Computed values

Q: What does HISS give for a Ga vacancy with added H near the interface of amorphous SiO2 on amorphous InGaZnO4 (2.6 Å into the amorphous InGaZnO4 from interface 1) (remark: one site in one model; includes a wider rearrangement of the stack; not checked against measurements)?
A: The hydrogen binding energy (positive when bound, relative to the free atom) for a charge-conserving reaction at q = +1 is 5.34 eV, the hydrogen binding energy (positive when bound, relative to the free atom) for a charge-conserving reaction at q = -1 is 4.44 eV, the hydrogen binding energy (positive when bound, relative to the free atom) for a charge-conserving reaction at q = -2 is 5.10 eV, the detachment energy of hydrogen as a free atom when the Fermi level lies at midgap of amorphous InGaZnO4 is 4.71 eV and the hydrogen binding energy (positive when bound, relative to the free atom) for E_F at the bottom of the conduction band of amorphous InGaZnO4 is 3.40 eV.